DFT results

Compound, Space group, System, experimental value, Method, Calculated VBM–CBM gap [eV]
PbSrTa2O6, P4/mmm, +1.5% biaxial strain in the (110) plane, -, vdW-DF-cx, 0.0
4H-SiC, -, initially P63mc, "band gap 3.23 eV (4H, indirect)", HSE06@PBE, 3.2
tetragonal In₅N₂P₂As, "I4̄m2, No. 119", +1% (001) biaxial strain, -, DFT-PBEsol, 0.0
PtCuAl4, Cmmm, -, -, DFT-r2SCAN, 0.0